{"formula": "yttrium-doped Hf0.5Zr0.5O2, monoclinic P21/c polymorph, 12.5% cation-site substitution, 3.12% of O sites vacant as compensation", "case": "in-plane lattice fixed to the polar phase's (001) plane at 0% biaxial strain, most stable orientation of this phase, one Hf14Zr14Y4O62 special quasirandom structure", "xc": "HSE06 on r2SCAN+rVV10 geometries", "remark": "not checked against measurements", "energy difference from the polar Pca2_1 film, E − E_film(Pca2_1) [meV per formula unit]": -29.2}
{"formula": "CdF2(111)", "case": "reaction Cd* + F* + SiH4(g) → CdH* + SiH3F(g) at a top Cd atom (originally bonded to 7 F), surface unit cell of 1.50 nm²", "xc": "HSE06-D3(BJ)//r2SCAN+rVV10", "remark": "not checked against measurements; a state may be metastable", "ligand uptake energy (negative = exothermic) [eV]": 0.22}
{"formula": "alpha-quartz SiO2", "sg": "P3221, No. 154", "case": "O vacancy next to interstitial H (V_O–H_i), net magnetization 1 μB (q = 0), 0 μB (q = -1), metastable geometry for q = 0", "xc": "HSE06", "remark": "one charge is never the lowest (negative U); such energies were too low in their lab check", "vertical absorption energy for exciting an electron from the defect at charge -1 to the conduction band [eV]": 4.86, "vertical luminescence energy for valence-band hole capture, initial defect charge -1 [eV]": 2.96, "vertical optical ionization energy, hole to the valence band, initial charge state 0 [eV]": 7.81}
{"formula": "clean Si(111)-(2×2) adatom–rest-atom surface", "case": "etch step CHF3(g) → CF2 (on 2 Si) + F (on 1 Si) + H (on 1 Si), with the surface's Si-Si parted (CHF3 breaking its C-F bond), surface unit cell of 1.54 nm²", "xc": "RPBE//r2SCAN+rVV10", "remark": "not checked against measurements", "Ea from the adsorbed state [eV]": 0.99, "transition-state energy relative to the separated reactants [eV]": 1.06, "activation energy of the reverse reaction [eV]": 3.23, "overall barrier (largest rise from any state to a later one) [eV]": 1.06}